[HSE06 on r2SCAN geometries] AlN (P63mc), ordered alloy with Y on 1 of 6 Al sites, wurtzite structure, neutral Al5YN6 cell of symmetry P31m, in shear on (10-10) along [-12-10], other stresses relaxed (remark: not checked against measurements; earlier instabilities weren't tested): τ_ideal (est. at r2SCAN γ_peak) = 15.1 GPa